Computed values

DFT (r2SCAN) gives Sc3ZnAl2 [P4/mmm] (-1.5% biaxial strain in the (110) plane) a volume of 19 Å³ per atom.
DFT-PBEsol gives Fe1 Mn1 Ni4 Pt4 [P2/m, No. 10] (remark: not the ground state) a volume of 13 Å³ per atom.